{"formula": "montroydite (mercuric oxide)", "case": "P_O, 1-in-16 replacement", "xc": "r²SCAN+D4", "net spin moment of the cell [μB]": 1, "largest spin moment on one atom [μB]": 0.292}
{"formula": "SnSi5C6", "sg": "P3m1", "case": "neutral Si vacancy (site 2 of 5), 48-atom cell", "xc": "DFT (PBEsol)", "remark": "doubtful", "net spin moment of the cell [μB]": 0.243, "largest spin moment on one atom [μB]": 0.093}
{"formula": "chromium nitride (CrN)", "sg": "I4/mmm", "case": "neutral V_N, 32-atom supercell", "xc": "DFT (PBE)", "net spin moment of the cell [μB]": 0.851, "largest spin moment on one atom [μB]": 2.091}
{"formula": "cubic perovskite potassium magnesium fluoride", "case": "neutral V_K, 40-atom supercell", "xc": "r²SCAN+rVV10", "net spin moment of the cell [μB]": 1, "largest spin moment on one atom [μB]": 0.043}